At the WC level, Pb2Hg2Se3Te [P3m1, #156] (remark: doubtful: it includes the strain energy of another functional's geometry) shows an E_f of -0.37 eV per atom.
At the DFT (r2SCAN) level, Sc6AsS4 [Cmcm] shows an E_f of -1.87 eV per atom.